Calculated properties

Within r2SCAN, PrGeO [R-3m] is found to have a lowest Grüneisen coefficient of Brillouin-zone-centre vibrations with frequencies exceeding 50 cm⁻¹ of 0.75, a Grüneisen parameter γ of the highest Γ-point mode of 0.75, a slope of wavenumber versus pressure for the highest mode at the Brillouin zone centre of 3.47 cm⁻¹ per GPa, an ω_max(Γ) without LO-TO splitting of 416 cm^-1, a ∂ω/∂P (highest-energy Raman-active phonon) of 3.47 cm⁻¹ per GPa and a hydrostatic bulk modulus of 90 GPa.

Within r2SCAN, LaNiSi2 [Cmcm] is found to have a lowest Grüneisen coefficient of Brillouin-zone-centre vibrations with frequencies exceeding 50 cm⁻¹ of 1.06, a Grüneisen parameter γ of the highest Γ-point mode of 1.99, a slope of wavenumber versus pressure for the highest mode at the Brillouin zone centre of 6.34 cm⁻¹ per GPa, an ω_max(Γ) without LO-TO splitting of 363 cm^-1, a dω/dP of the highest Raman-active mode of 6.34 cm⁻¹ per GPa and a hydrostatic bulk modulus of 114 GPa.

Within r2SCAN, PtZnGe [F-43m] is found to have a lowest Grüneisen coefficient of Brillouin-zone-centre vibrations with frequencies exceeding 50 cm⁻¹ of 2.18, a Grüneisen parameter γ of the highest Γ-point mode of 2.55, a slope of wavenumber versus pressure for the highest mode at the Brillouin zone centre of 3.25 cm⁻¹ per GPa, an ω_max(Γ) without LO-TO splitting of 170 cm^-1, a dω/dP of the highest Raman-active mode of 3.25 cm⁻¹ per GPa and a hydrostatic bulk modulus of 133 GPa.

Zr5Ge2Sb2 [Cmce] was studied in r2SCAN+rVV10, where its lowest Grüneisen coefficient of Brillouin-zone-centre vibrations with frequencies exceeding 50 cm⁻¹ equals -0.63, its Grüneisen parameter γ of the highest Γ-point mode equals 1.39, its dω/dP of the highest Raman-active mode equals 3.77 cm⁻¹ per GPa, its slope of wavenumber versus pressure for the highest mode at the Brillouin zone centre equals 2.89 cm⁻¹ per GPa, its ω_max(Γ) without LO-TO splitting equals 246 cm^-1 and its hydrostatic bulk modulus equals 118 GPa.